Formula & Symmetry & System & Method & Remark & Result & experimental value \\
\hline
MnTe2S6 & C2/m & free-standing 2D crystal, 2 layers & r2SCAN+rVV10 & - & conduction band minimum below the vacuum level 5.63 eV & - \\
RbHS & P21/m & (0 1 0) surface, 20.2 Å film & DFT (PBEsol) & - & computed minimum vertical band gap 2.954 eV & - \\
Zr8C3N2 & C2/m & (1 1 0) surface, 16.7 Å film & r2SCAN+SOC & - & WF 3.16 eV & - \\
Ti2Sm2O5S2 & I4/mmm & - & DFT (PBEsol) & - & computed band-gap energy 0.00 eV & band gap = 2.0 eV \\
Al3PtTi2 & P63/mmc & - & DFT (r2SCAN) & - & near-Fermi-level density of states (DOS, window half-width ≈ 0.4 eV) 0.528 states/eV per atom; spin polarization around the Fermi energy -16.62 %; maximum local spin moment 1.049 μB & - \\
NiMn3Ta2 & P63/mmc & - & HSEsol & - & near-Fermi-level density of states (DOS, window half-width ≈ 0.4 eV) 0.569 states/eV per atom & - \\
Sr5In3 & Fmmm & La substituting for Sr (8-fold site), 1 in 20 & DFT (r2SCAN) & - & a-axis length 12.40 Å; b lattice parameter 12.41 Å; unit-cell parameter c 16.39 Å; mean distance between the dopant and its 8 nearest neighbours 3.650 Å; volumetric strain based on volume per atom -0.801 % & - \\
In4Ag15Au & P4/mmm & - & v2-sregTM & - & near-Fermi-level density of states (DOS, window half-width ≈ 0.4 eV) 0.304 states/eV per atom & - \\
RhCr & Cmmm & (1 0 0) surface, 5.7 Å film & DFT (PBEsol) & - & computed band-gap energy 0.00 eV & - \\
Mg2CdS2Se & Cm & - & PET-OMAD-S (machine-learned potential) & - & atomic volume 24.4 Å3/atom & - \\
VCuK2S4 & Fddd & chlorine-for-sulfur substitution, 1 in 16 & r2SCAN+rVV10 & - & net spin magnetization integrated over the cell 1 μB; maximum local spin moment 0.920 μB & - \\
Au3AgSb4Te4 & Cm & - & DFT (r2SCAN) & - & formation enthalpy -0.03 eV atom⁻¹ & - \\
ZnNiCoGe & F-43m & (1 1 0) surface, 4.0 Å film & BEEF-vdW & - & magnetic moment per atom 0.18 μB/atom & - \\
SrCaGe & P31m & Na substituting for Sr, 1 in 9 & BEEF-vdW & doubtful: it includes the strain energy of another functional's geometry & substitution energy E_sub 0.95 eV & - \\
Ir3Ru & P63/mmc & (10-11) surface, 9.6 Å film & DFT (PBEsol) & - & near-Fermi-level density of states (DOS, window half-width ≈ 0.2 eV) 1.175 states/eV per atom & - \\
SrCaTi2O6 & I-42m & - & DFT (r2SCAN) & - & atomic volume 11.6 Å3/atom & - \\
ZrNbFeCo3 & R3m & - & mBEEF & doubtful & maximum local spin moment 2.314 μB & - \\
ZnIr7 & Fm-3m & neutral iridium-on-zinc antisite defect, 32-atom cell & hybrid DFT (HSE06) & doubtful & near-Fermi-level density of states (DOS, window half-width ≈ 0.4 eV) 0.566 states/eV per atom & - \\
La2MgGeO6 & R-3 & strontium-for-lanthanum substitution, 1 in 6 & DFT (r2SCAN) & - & a-axis length 5.523 Å; unit-cell parameter c 13.34 Å; mean distance between the dopant and its 3 nearest neighbours 2.538 Å; volumetric strain based on volume per atom 0.100 % & - \\
Y2CuNi3Ge4 & P-4m2 & - & DFT (r2SCAN) & - & a-axis length 4.063 Å; unit-cell parameter c 9.662 Å & - \\
Ni3WMo2P3 & Amm2 & - & hybrid DFT (HSE06) & - & computed band-gap energy 0.00 eV & - \\
Ba2Pd4Zn3Ga & P-4m2 & neutral Ga-on-Zn antisite (4-fold site), 30-atom cell, from the pure elements & DFT (PBEsol) & - & defect formation energy -0.37 eV & - \\
V4WRu & P4/mmm & - & hybrid DFT (HSE06) & doubtful: it includes the strain energy of another functional's geometry & formation enthalpy -0.30 eV atom⁻¹ & - \\
ZnAgRbS2 & Cmme & neutral zinc-site vacancy, 40-atom cell, from the pure elements & DFT (r2SCAN) & - & defect formation energy 3.76 eV & - \\
Hf3Zr2S6Te4 & Cm & - & r2SCAN+D3(BJ) & - & near-Fermi-level density of states (DOS, window half-width ≈ 0.4 eV) 0.202 states/eV per atom & - \\
Mn2PbBr6 & C2/m & free-standing 2D crystal, 1 layer & r2SCAN+rVV10 & - & conduction band minimum below the vacuum level 3.77 eV & - \\
Co2HfSi2 & I4/mmm & - & HSE03 & - & near-Fermi-level density of states (DOS, window half-width ≈ 0.4 eV) 0.315 states/eV per atom & - \\
Al4AgAu3La2 & P-4m2 & neutral silver-on-gold antisite defect (5-fold site), 30-atom cell & SOGGA & - & near-Fermi-level density of states (DOS, window half-width ≈ 0.4 eV) 0.557 states/eV per atom & - \\
ZrYBa2O6 & C2/m & neutral oxygen-site vacancy (5-fold site), 30-atom cell, from the pure elements & DFT (PBEsol) & - & defect formation energy -0.03 eV & - \\
MgSc2GeO6 & R3 & Zr substituting for Sc (site 1 of 2), 1 in 14 & hybrid DFT (HSE06) & - & a-axis length 5.179 Å; unit-cell parameter c 13.74 Å; mean distance between the dopant and its 6 nearest neighbours 2.162 Å; volumetric strain based on volume per atom 0.633 % & - \\
MnMg2O3 & Immm & gold-for-manganese substitution, 1 in 6 & r2SCAN+rVV10 & - & net spin magnetization integrated over the cell 4 μB; maximum local spin moment 4.312 μB & - \\
Ag4Ga4Se3S5 & P1 & - & DFT (PBEsol) & - & formation enthalpy -0.48 eV atom⁻¹ & - \\